First-principles data

| formula | symmetry | method | transverse speed of sound in a polycrystal [km/s] | elastic Debye temperature [K] |
|---|---|---|---|---|
| Mg2MnNi3 | P63/mmc | DFT-PBEsol | 3.387 | 475.6 |
| triclinic Ta<sub>8</sub>AgAu<sub>3</sub> | P1, No. 1 | PET-OMat-S (machine-learned potential) | 1.696 | 216.9 |
| Ga₂SSeTe | Cm, No. 8 | DFT-PBEsol | 1.945 | 217.8 |
| Ba2Mn2Al5In | I4/mmm | PET-OMat-S (machine-learned potential) | 3.069 | 356.4 |
| monoclinic ordered Zr<sub>0.5</sub>Ti<sub>0.5</sub>AsTe<sub>0.75</sub>Se<sub>0.25</sub> | C2, No. 5 | PET-OMAD-S (machine-learned potential) | 2.826 | 339.7 |
| tetragonal ordered Ba<sub>0.5</sub>Sr<sub>0.5</sub>Ga<sub>3</sub>Al<sub>0.25</sub>In<sub>0.75</sub> | I4mm, No. 107 | PET-OMat-S (machine-learned potential) | 1.625 | 187.7 |
| monoclinic Lu<sub>3</sub>ScC<sub>2</sub>F<sub>4</sub> | Cm, No. 8 | DFT-PBEsol | 2.765 | 386.0 |
| orthorhombic Cu<sub>2</sub>Ag<sub>3</sub>Al<sub>4</sub> | Fmm2, No. 42 | PET-OMat-S (machine-learned potential) | 1.998 | 269.3 |